{"formula": "H_i in amorphous InGaZnO4 generated with a cooling rate of 270 K/ps", "case": "168-atom sample no. 4", "xc": "HSE06 (relaxed in HSE06)", "remark": "a learned potential made the glass; not checked against measurements; the RPA puts such levels lower in energy", "(+1/-1) transition level below the conduction band minimum (most stable site for each charge state, hydride only for charge -1) [eV]": -0.72, "depth of the thermodynamic transition level ε(+1/-1) below the CBM, using the most stable site for each charge [eV]": -0.29}